Simulation summary

1. ordered Hf0.25Zr0.75O2 (Amm2), neutral antisite Hf on the Zr sublattice (Hf_Zr) (site 1 of 2), 24-atom cell, from the pure elements: SevenNet-0 (machine-learned potential) formation energy -0.6 eV